Computed values

crystal; system; method; remark; log₁₀ of the upper-bound high-pressure-limit rate coefficient in s⁻¹ at 200 °C; log₁₀ of the upper-bound high-pressure-limit rate coefficient in s⁻¹ at 300 °C; log₁₀ of the upper-bound high-pressure-limit rate coefficient in s⁻¹ at 400 °C
gas-phase reaction B(CH2Ph)Cl2 → BCl2 + CH2Ph; -; a collision-limit estimate on r²SCAN-D4//PBE0-D3(BJ); not checked against measurements; -18.6; -11.9; -7.2
gas-phase reaction Si(NMe2)(OiPr)3 → Si(OiPr)3 + NMe2; -; a collision-limit estimate on CCSD(T)//PBE0-D3(BJ); not checked against measurements; -27.6; -19.2; -13.3
the gas-phase reaction Zn(mmp)2 → Zn(mmp) + mmp; mmp: 1-methoxy-2-methyl-2-propoxo; a collision-limit estimate on ωB97M-V//PBE0-D3(BJ); "not checked against measurements; unsure, as CCSD(T) disagrees"; -23.1; -15.3; -9.8
gas-phase reaction MoO2Br2 → MoO2Br + Br; -; a collision-limit estimate on ωB97M-V//PBE0-D3(BJ); not checked against measurements; -18.9; -12.6; -8.1
gas-phase reaction In(NCO)3 → In(NCO)2 + NCO; -; a collision-limit estimate on PBE0-D3(BJ); not checked against measurements; -18.3; -11.8; -7.3
gas-phase reaction Ti(OSiMe3)4 → Ti(OSiMe3)3 + OSiMe3; -; a collision-limit estimate on ωB97M(2)//PBE0-D3(BJ); not checked against measurements; -31.8; -22.3; -15.6
the gas-phase reaction GeFCl3 → GeCl3 + F; -; a collision-limit estimate on CCSD(T)//PBE0-D3(BJ); not checked against measurements; -38.0; -28.3; -21.5
gas-phase reaction AsBr3 → AsBr2 + Br; -; a collision-limit estimate on ωB97M-V//PBE0-D3(BJ); not checked against measurements; -8.8; -4.3; -1.2